DFT results

When CCo₃(100) [Pnma] (Co termination above C) is calculated with r²SCAN, the WF is 4.5 eV.

When the (11-2) surface of In2Se5 [C2/m] (ending in Se over In, from the bulk band edges) is calculated with r2SCAN+rVV10, the ionization potential is 5.5 eV.

We ran r2SCAN+rVV10 with HSE06 band edges on a chromium-for-magnesium substitution in AlInMgTe₄ [I-4] (at the allowed chemical potentials that minimize its formation energy) and found that its formation energy for E_F in the middle of the band gap is 0.79 eV.

When GdO₆SbSr₂(010) [P2₁/c] (O termination above O and SrO) is calculated with r²SCAN, the outward relaxation of surface O atoms relative to the slab center is -0.38 Å.